First-principles data

## Cu4ZrSnSe6 in Cm, on the lattice of Cu4ZrSnS6
r2SCAN results
mean NN distance: 2.352 Å
mean bond length between the Se site and its 4 nearest neighbours: 2.500 Å

## monoclinic Ta2MnSe4 in #12, spins 120° spiral
PBEsol results
mean NN distance: 2.579 Å

## hexagonal Zr2Ir2SnAl in #187, on the lattice of Zr2Ir2GaAl
r2SCAN results
mean NN distance: 2.666 Å
mean bond length between the Sn site and its 11 nearest neighbours: 2.879 Å

## trigonal In4Ga2N3As3 in #156, +2.25% biaxial strain in the (0001) plane, other dimensions held
r2SCAN results
mean NN distance: 2.286 Å
shortest As–neighbor distance in the first coordination shell: 2.411 Å
longest As–X distance (X = first-shell neighbor): 2.700 Å

## orthorhombic CaPdPb4 in #63, on the lattice of CaPdIn4
r2SCAN results
mean NN distance: 2.851 Å
average distance from the Pb site to its first coordination shell: 3.140 Å

## LaScO3 in P3m1, on the lattice of LaYO3
PBEsol results
mean NN distance: 2.197 Å
mean bond length between the Sc site and its 4 nearest neighbours: 2.130 Å

## tetragonal WMn2Al in #123, on the lattice of WMn2In
PBEsol results
mean NN distance: 2.606 Å
mean bond length between the Al site and its 14 nearest neighbours: 2.831 Å

## MoNi7 in Fm-3m, -4.5% biaxial strain in the (001) plane, other dimensions held
r2SCAN results
mean NN distance: 2.391 Å
shortest Mo–neighbor distance in the first coordination shell: 2.391 Å
longest Mo–X distance (X = first-shell neighbor): 2.448 Å

## K2NaTa3O9 in P-3m1, -2.4% biaxial strain in the (0001) plane, other dimensions held
HSE06 results
mean NN distance: 2.112 Å
shortest Ta–neighbor distance in the first coordination shell: 1.951 Å
longest Ta–X distance (X = first-shell neighbor): 1.956 Å

## tetragonal ZrO2 (zirconia) in #137, +0.75% shear strain between [100] and [001]
HSE06 results
mean NN distance: 2.072 Å
shortest Zr–neighbor distance in the first coordination shell: 2.071 Å
longest Zr–X distance (X = first-shell neighbor): 2.074 Å

## rhombohedral Ti3MoIr4 in #166, on the lattice of Ti3MoCo4
r2SCAN results
mean NN distance: 2.470 Å
average distance from the Ir site to its first coordination shell: 2.685 Å

## trigonal Ga6As5Sb in #156, on the lattice of Al6As5Sb
r2SCAN results
mean NN distance: 2.471 Å
mean bond length between the Ga site and its 4 nearest neighbours: 2.496 Å